DFT results

crystal  case  theory  remark  result
gas-phase dissociative ionization e⁻ + SnCl2(OiPr) → SnCl(OiPr)⁺ + Cl + 2 e⁻  -  ωB97M-V//ωB97X-D3(BJ)  not checked against measurements  minimum energy thermochemically required for the reaction at 0 K 10.88 eV
Si(001)-(2×1):H surface with SB steps of the rebonded type, bare only at the reaction site  reaction GeCl2(g) → GeCl2* (addition to dangling bonds; the Ge atom bridges the two sites) at two neighbouring rebonded atoms at a step's foot (bare Si and bare Si), cell cross-section 4.73 nm² parallel to the surface  RPBE//r2SCAN+rVV10  r2SCAN+rVV10 missed its lab check on barriers; no saddle was found; other bonds change too  E_a (relative to the adsorbed state) 0.51 eV
reactant complex of the gas-phase reaction Si(CH3)3(NHSi(CH3)3) + B(OH)(OSiH3)2 → Si(CH3)3(OB(OSiH3)2) + Si(CH3)3(NH2)  singlet; second reactant: a molecular model of boron's hydroxyl; surface modeled: silica  ωB97X-D3(BJ)  -  r_H–N (bond formed during the reaction) 1.86 Å; Mayer bond index of the H-N bond that the reaction creates 0.10
Ru(chd)(CO)2 adsorbed on Ru(10-11)  chd: 1,3-cyclohexadiene  rev-vdW-DF2  this method missed its lab check; some starts fell apart, so it may be short-lived  energy of formation from Ru(s), CH4(g), H2O(g) and H2(g) 6.39 eV